DFT (r2SCAN) gives an O atom (bonded to 1 In and 2 Ga; 3.26 Å from the defect) at interstitial H (charge -1; as a hydroxyl; nearest metals Ga at 2.6 Å, In at 2.7 Å, Ga at 2.8 Å, Ga at 2.9 Å and Ga at 3.2 Å) in amorphous oxide of In and Ga in the atomic ratio 1:5 (remark: such values missed their lab check; a learned potential made the glass; metals trap two of the electrons, and in HSE06 such forms are almost never as stable as charge +1; includes a lasting rearrangement of the glass) a ¹⁷O NMR quadrupolar coupling parameter C_Q of 3.52 MHz and a quadrupole asymmetry parameter η of 0.15.

DFT (r2SCAN) gives an O atom (bonded to 2 Ga and 1 Zn; 3.13 Å from the defect) at an O vacancy (charge +2; the missing O was bonded to 2 Ga and 1 Zn; nearest metals Ga at 2.1 Å, Zn at 2.1 Å, Ga at 2.5 Å, Zn at 2.8 Å and Ga at 3.1 Å) in amorphous oxide of Ga and Zn in the atomic ratio 2:1 (remark: such values missed their lab check; a learned potential made the glass; includes a lasting rearrangement of the glass) a ¹⁷O NMR quadrupolar coupling parameter C_Q of 5.29 MHz and a quadrupole asymmetry parameter η of 0.27.

DFT (r2SCAN) predicts that an O atom (bonded to 3 Ga; 2.57 Å from the defect) at interstitial H (charge -1; as a hydroxyl; nearest metals Ga at 2.5 Å, Ga at 2.6 Å, In at 2.6 Å, Ga at 2.8 Å and In at 2.8 Å) in amorphous oxide of In and Ga in the atomic ratio 1:2 (remark: such values missed their lab check; a learned potential made the glass; metals trap two of the electrons, and in HSE06 such forms are almost never as stable as charge +1; includes a lasting rearrangement of the glass) has a ¹⁷O NMR quadrupolar coupling parameter C_Q of 4.12 MHz and a quadrupole asymmetry parameter η of 0.54.

LAK on r2SCAN geometries gives an O atom (bonded to 4 Zn at 1.96 to 2.05 Å) (the higher in coupling of 2 such) in amorphous Ga-Zn oxide (Ga:Zn = 1:5) (defect-free, quenched sample 6) (remark: such values missed their lab check; a learned potential made the glass) a ¹⁷O NMR quadrupolar coupling parameter C_Q of -1.91 MHz.

DFT (r2SCAN) gives an O atom (bonded to 1 Ga and 2 Zn; 3.14 Å from the defect) at an O vacancy with one H 4.0 Å away (charge -1; as H on metal; the missing O was bonded to 2 Ga and 2 Zn; the metals nearest to the vacant site are Ga at 1.3 Å, Zn at 1.8 Å, Zn at 2.1 Å, Zn at 3.2 Å and Zn at 3.4 Å) in amorphous Ga-Zn oxide (Ga:Zn = 1:1) (remark: such values missed their lab check; a learned potential made the glass; metals trap two of the electrons) a ¹⁷O NMR quadrupolar coupling parameter C_Q of 4.87 MHz and a quadrupole asymmetry parameter η of 0.59.

HSE06 on r2SCAN geometries predicts that an O atom (bonded to 3 Ga; 2.82 Å from the defect) at an O vacancy with one H 3.0 Å away (charge -1; as H on metal; the missing O was bonded to 3 Ga; the metals nearest to the vacant site are Ga at 1.5 Å, Ga at 1.8 Å, Ga at 2.3 Å, Ga at 3.2 Å and Ga at 3.5 Å) in amorphous Ga2O3 (remark: such values missed their lab check; a learned potential made the glass; metals trap two of the electrons) has a ¹⁷O NMR quadrupolar coupling parameter C_Q of 6.01 MHz.

DFT (r2SCAN) predicts that an O atom (bonded to 4 In; 3.31 Å from the defect) at an O vacancy with one H 2.1 Å away (charge -1; as H on metal; the missing O was bonded to 3 In; the metals nearest to the vacant site are In at 1.6 Å, In at 1.8 Å, In at 2.1 Å, In at 3.6 Å and In at 3.8 Å) in glassy In2O3 (remark: such values missed their lab check; a learned potential made the glass; it may ionize in a larger cell; metals trap two of the electrons, and in HSE06 such forms are almost never as stable as charge +1) has a ¹⁷O NMR quadrupolar coupling parameter C_Q of -1.84 MHz and a quadrupole asymmetry parameter η of 0.86.

DFT (r2SCAN) gives an O atom (bonded to 2 In and 1 Ga; 3.08 Å from the defect) at an O vacancy (charge +2; the missing O was bonded to 2 In and 1 Ga; nearest metals Ga at 2.6 Å, In at 2.6 Å, In at 2.8 Å, In at 3.2 Å and In at 3.4 Å) in amorphous oxide of In and Ga in the atomic ratio 2:1 (remark: such values missed their lab check; a learned potential made the glass; includes a lasting rearrangement of the glass) a ¹⁷O NMR quadrupolar coupling parameter C_Q of 5.93 MHz and a quadrupole asymmetry parameter η of 0.19.

LAK on r2SCAN geometries gives an O atom (bonded to 3 In; 3.84 Å from the defect) at interstitial H (charge +1; as a hydroxyl; nearest metals In at 2.6 Å, In at 2.7 Å, In at 2.8 Å, In at 2.9 Å and In at 3.0 Å) in amorphous oxide of In and Zn in the atomic ratio 5:1 (remark: such values missed their lab check; a learned potential made the glass) a ¹⁷O NMR quadrupolar coupling parameter C_Q of -2.64 MHz.

LAK on r2SCAN geometries gives an O atom (bonded to 4 In; 3.27 Å from the defect) at interstitial H (charge -1; as H on metal; nearest metals In at 1.8 Å, In at 2.2 Å, In at 2.8 Å, Ga at 3.6 Å and In at 3.6 Å) in amorphous indium gallium zinc oxide with an atomic ratio of In:Ga:Zn = 3:1:1 (remark: such values missed their lab check; a learned potential made the glass; the structure isn't a minimum in HSE06; usually not the lowest form at this charge; includes a lasting rearrangement of the glass) a ¹⁷O NMR quadrupolar coupling parameter C_Q of -1.91 MHz.

LAK on r2SCAN geometries predicts that an O atom (bonded to 3 Ga; 2.89 Å from the defect) at an O vacancy with one H 2.6 Å away (charge -1; as H on metal; the missing O was bonded to 1 In and 2 Ga; the metals nearest to the vacant site are Ga at 1.4 Å, In at 1.9 Å, Ga at 2.1 Å, Zn at 3.1 Å and Ga at 3.4 Å) in amorphous indium gallium zinc oxide with an atomic ratio of In:Ga:Zn = 1:4:1 (remark: such values missed their lab check; a learned potential made the glass; metals trap two of the electrons, and in HSE06 such forms are almost never as stable as charge +1) has a ¹⁷O NMR quadrupolar coupling parameter C_Q of 5.34 MHz.

DFT (r2SCAN) gives an O atom (bonded to 1 In, 1 Ga and 1 Zn; 2.65 Å from the defect) at an O vacancy holding one H (charge +1; as H on metal; the missing O was bonded to 2 In, 1 Ga and 1 Zn; nearest metals Ga at 1.6 Å, Zn at 2.1 Å, In at 2.4 Å, In at 2.5 Å and Ga at 3.2 Å) in amorphous indium gallium zinc oxide with an atomic ratio of In:Ga:Zn = 4:1:1 (remark: such values missed their lab check; a learned potential made the glass) a ¹⁷O NMR quadrupolar coupling parameter C_Q of 5.89 MHz and a quadrupole asymmetry parameter η of 0.44.

HSE06 on r2SCAN geometries predicts that an O atom (bonded to 1 In, 1 Ga and 1 Zn; 2.62 Å from the defect) at interstitial H (charge +1; as a hydroxyl; nearest metals In at 2.3 Å, In at 2.5 Å, In at 2.6 Å, Zn at 2.7 Å and In at 2.8 Å) in amorphous indium gallium zinc oxide with an atomic ratio of In:Ga:Zn = 3:2:1 (remark: such values missed their lab check; a learned potential made the glass) has a ¹⁷O NMR quadrupolar coupling parameter C_Q of 5.20 MHz.

LAK on r2SCAN geometries predicts that an O atom (bonded to 2 In and 2 Zn; 2.67 Å from the defect) at interstitial H (charge -1; as a hydroxyl; nearest metals Ga at 2.5 Å, Ga at 2.5 Å, Ga at 2.8 Å, In at 2.8 Å and In at 3.0 Å) in amorphous In-Ga-Zn oxide (In:Ga:Zn = 1:2:1) (remark: such values missed their lab check; a learned potential made the glass; it may ionize in a larger cell; metals trap two of the electrons, and in HSE06 such forms are almost never as stable as charge +1; includes a lasting rearrangement of the glass) has a ¹⁷O NMR quadrupolar coupling parameter C_Q of 2.88 MHz.

HSE06 on r2SCAN geometries predicts that an O atom (bonded to 3 In and 1 Ga; 2.80 Å from the defect) at an O vacancy (charge 0; the missing O was bonded to 3 In and 1 Ga; nearest metals Ga at 1.5 Å, In at 2.2 Å, In at 2.2 Å, In at 2.8 Å and In at 3.6 Å) in amorphous indium gallium zinc oxide with an atomic ratio of In:Ga:Zn = 10:1:1 (remark: such values missed their lab check; a learned potential made the glass; the structure isn't a minimum in HSE06; includes a lasting rearrangement of the glass) has a ¹⁷O NMR quadrupolar coupling parameter C_Q of 2.32 MHz.

HSE06 on r2SCAN geometries predicts that an O atom (bonded to 1 In and 2 Ga; 2.69 Å from the defect) at an O vacancy with one H 3.0 Å away (charge -1; as H on metal; the missing O was bonded to 2 Ga and 1 Zn; the metals nearest to the vacant site are Zn at 1.8 Å, In at 2.0 Å, In at 2.5 Å, Ga at 3.3 Å and Ga at 3.5 Å) in amorphous In-Ga-Zn oxide (In:Ga:Zn = 2:3:1) (remark: such values missed their lab check; a learned potential made the glass; metals trap two of the electrons, and in HSE06 such forms are almost never as stable as charge +1; includes a lasting rearrangement of the glass) has a ¹⁷O NMR quadrupolar coupling parameter C_Q of 5.55 MHz.

HSE06 on r2SCAN geometries gives an O atom (bonded to 1 In and 3 Zn; 3.03 Å from the defect) at an O vacancy holding two H (charge 0; as two H on metals; the missing O was bonded to 1 In, 1 Ga and 2 Zn; nearest metals In at 2.1 Å, Zn at 2.1 Å, Zn at 2.1 Å, Ga at 2.5 Å and Zn at 3.4 Å) in amorphous indium gallium zinc oxide with an atomic ratio of In:Ga:Zn = 1:1:2 (remark: such values missed their lab check; a learned potential made the glass) a ¹⁷O NMR quadrupolar coupling parameter C_Q of 4.32 MHz.

LAK on r2SCAN geometries gives an O atom (bonded to 1 In and 2 Ga at 1.84 to 2.23 Å) in amorphous oxide of In and Ga in the atomic ratio 1:1 (non-defective cell, melt-quench realization 7) (remark: such values missed their lab check; a learned potential made the glass) a ¹⁷O NMR quadrupolar coupling parameter C_Q of 4.58 MHz.

DFT (r2SCAN) gives an O atom (bonded to 2 Ga and 1 Zn; 2.94 Å from the defect) at an O vacancy holding one H (charge +1; as H on metal; the missing O was bonded to 3 Ga; nearest metals Ga at 1.8 Å, Ga at 2.1 Å, Ga at 2.9 Å, Ga at 3.1 Å and Ga at 3.7 Å) in amorphous Ga-Zn oxide (Ga:Zn = 5:1) (remark: such values missed their lab check; a learned potential made the glass; includes a lasting rearrangement of the glass) a ¹⁷O NMR quadrupolar coupling parameter C_Q of 5.64 MHz and a quadrupole asymmetry parameter η of 0.17.

DFT (r2SCAN) predicts that an O atom (bonded to 1 In and 3 Zn; 3.35 Å from the defect) at an O vacancy with one H 2.1 Å away (charge -1; as H on metal; the missing O was bonded to 2 In and 2 Zn; the metals nearest to the vacant site are In at 1.4 Å, Zn at 2.2 Å, Zn at 2.6 Å, Zn at 2.7 Å and In at 2.7 Å) in amorphous indium gallium zinc oxide with an atomic ratio of In:Ga:Zn = 5:1:6 (remark: such values missed their lab check; a learned potential made the glass; the structure isn't a minimum in HSE06; it may ionize in a larger cell; metals trap two of the electrons, and in HSE06 such forms are almost never as stable as charge +1) has a ¹⁷O NMR quadrupolar coupling parameter C_Q of 1.45 MHz and a quadrupole asymmetry parameter η of 0.79.

HSE06 on r2SCAN geometries predicts that an O atom (bonded to 4 Zn; 2.80 Å from the defect) at an O vacancy holding one H (charge +1; as H on metal; the missing O was bonded to 1 Ga and 3 Zn; nearest metals Ga at 1.9 Å, Zn at 2.0 Å, Zn at 2.5 Å, Zn at 2.6 Å and Zn at 3.5 Å) in amorphous oxide of Ga and Zn in the atomic ratio 1:2 (remark: such values missed their lab check; a learned potential made the glass) has a ¹⁷O NMR quadrupolar coupling parameter C_Q of -1.89 MHz.

HSE06 on r2SCAN geometries predicts that an O atom (bonded to 3 In and 1 Zn; 3.03 Å from the defect) at an O vacancy holding one H (charge -1; as H on metal; the missing O was bonded to 1 In and 2 Zn; nearest metals Zn at 1.7 Å, In at 1.9 Å, Zn at 2.0 Å, Zn at 3.1 Å and Zn at 3.4 Å) in amorphous oxide of In and Zn in the atomic ratio 1:1 (remark: such values missed their lab check; a learned potential made the glass; it may ionize in a larger cell; metals trap two of the electrons, and in HSE06 such forms are almost never as stable as charge +1) has a ¹⁷O NMR quadrupolar coupling parameter C_Q of -2.38 MHz.

LAK on r2SCAN geometries gives an O atom (bonded to 4 In; 3.17 Å from the defect) at interstitial H (charge -1; as a hydroxyl; nearest metals In at 2.5 Å, In at 2.6 Å, In at 2.6 Å, Ga at 2.7 Å and Zn at 3.0 Å) in amorphous In-Ga-Zn oxide (In:Ga:Zn = 5:1:3) (remark: such values missed their lab check; a learned potential made the glass; it may ionize in a larger cell; metals trap two of the electrons, and in HSE06 such forms are almost never as stable as charge +1) a ¹⁷O NMR quadrupolar coupling parameter C_Q of -2.76 MHz.

HSE06 on r2SCAN geometries predicts that an O atom (bonded to 1 In and 3 Zn; 3.36 Å from the defect) at an O vacancy holding one H (charge +1; as H on metal; the missing O was bonded to 1 In and 2 Zn; nearest metals Zn at 1.8 Å, In at 2.0 Å, Zn at 2.6 Å, Zn at 3.4 Å and Zn at 3.4 Å) in amorphous indium gallium zinc oxide with an atomic ratio of In:Ga:Zn = 2:1:3 (remark: such values missed their lab check; a learned potential made the glass) has a ¹⁷O NMR quadrupolar coupling parameter C_Q of 2.81 MHz.